{"formula": "tetragonal Ga4Al2FeY2", "sg": "I4/mmm", "xc": "PBEsol", "volume [Å³ per atom]": 17.6}
{"formula": "SrRuFeO6", "sg": "P312", "xc": "r2SCAN+rVV10", "largest spin moment on one atom [μB]": 2.489}
{"formula": "rhombohedral PbBa2B6O12", "sg": "R-3", "case": "neutral O vacancy (next to 2 B), 42-atom supercell, referenced to the pure elements", "xc": "r2SCAN", "formation energy [eV]": 5.69}
{"formula": "hexagonal AlInPt2Mg4", "sg": "P-6m2", "case": "Cd at the In position, site fraction 1/4", "xc": "HSE06", "remark": "doubtful: it includes the strain energy of another functional's geometry", "substitution energy [eV]": 0.66}
{"formula": "monoclinic Ca2Sb2O2Se3", "sg": "C2/m", "xc": "WC", "formation energy [eV per atom]": -1.53}
{"formula": "tetragonal Al2CaTe4", "sg": "I422", "case": "(100) slab, 16.0 Å thick film", "xc": "mTASK", "calculated smallest direct gap [eV]": 3.238}
{"formula": "Rb2PdO2", "sg": "Immm", "case": "(010) surface, 6.1 Å film", "xc": "HSE12s", "electron affinity [eV]": 0.66}
{"formula": "WCo3Ni4", "sg": "I4/mmm", "case": "Fe substituting for Co (next to 4 Co and 8 Ni), 1 in 12", "xc": "vdW-DF2", "remark": "doubtful: it includes the strain energy of another functional's geometry", "substitution energy [eV]": -0.24}
{"formula": "monoclinic Hf3Ba2O8", "sg": "C2/m", "xc": "SG4", "calculated widest gap near the Fermi level [eV]": 4.185, "calculated gap between filled and empty levels [eV]": 4.185}
{"formula": "trigonal Na2TeF6", "sg": "P312", "xc": "r2SCAN", "calculated band gap [eV]": 4.00}
{"formula": "trigonal AlGeTe3", "sg": "P-31m", "case": "two-dimensional crystal, 1L nanosheet", "xc": "HSE06+D3", "calculated smallest direct gap [eV]": 2.034, "hole mass (harmonic mean over directions) [m_e]": 0.230}
{"formula": "hexagonal CuCo5", "sg": "P-6m2", "case": "(11-20) slab, 3.7 Å thick film", "xc": "HISS", "remark": "doubtful: it includes the strain energy of another functional's geometry", "surface energy [J/m²]": 1.27}
{"formula": "Sr2InSn", "sg": "P21/m", "case": "(100) surface, 6.2 Å film", "xc": "r2SCAN", "surface energy [J/m²]": 0.69}
{"formula": "cubic InCo2Ta", "sg": "Fm-3m", "case": "(110) slab, 4.3 Å thick film", "xc": "PBEsol+SOC", "remark": "doubtful: it includes the strain energy of another functional's geometry", "surface energy [J/m²]": 1.88}
{"formula": "orthorhombic LaBaNO", "sg": "Pca21", "case": "neutral N self-interstitial, 32-atom supercell, referenced to the pure elements", "xc": "HSE06", "formation energy [eV]": 0.60}
{"formula": "tetragonal ordered Hf0.8Zr0.2Co", "sg": "P4/mmm", "case": "(110) slab, 6.6 Å thick film", "xc": "HSE06", "remark": "doubtful", "density of states within about 0.2 eV of the Fermi level [states/eV per atom]": 0.513}